First-principles data

## hydroxylated wurtzite ZnO(0001), with 5.6 bridging OH per nm², Cl atom (bonded to Hf) of intact adsorbed HfCl4, coverage 0.92 per nm²
HSE06 ΔSCF on r²SCAN+rVV10 geometries results
remark: its lab check passed, but had no case like this; the slab has an unscreened polarization field; the slab's own field lowers the top's lines by roughly 0.2 eV against the substrate's; a bond of the surface opens
core-level Cl 2p3/2 binding energy (from the vacuum level of the adsorbate-free surface, calibrated to one measured line): 202.56 eV